Calculated properties

W3Nb (space group R-3m, rhombohedral), (11-20) surface by r2SCAN => surface energy γ 3.24 J/m²